MnFeCo [Pnma, no. 62]; DFT-r2SCAN; formation enthalpy: -0.1 eV/atom
TlLaThS₄ [I2₁2₁2₁, no. 24]; r²SCAN+rVV10; formation enthalpy: -1.9 eV/atom
rubidium tin tribromide (RbSnBr₃) [Cmcm, no. 63]; r²SCAN+rVV10; crystal density: 4.29 g/cm3; energy relative to competing phases: 18 meV atom⁻¹; cohesive energy per atom: 3.06 eV/atom
Na2ThS3 [P-3m1]; r²SCAN+rVV10; theoretical smallest valence-to-conduction band separation at the same k-point: 2.64 eV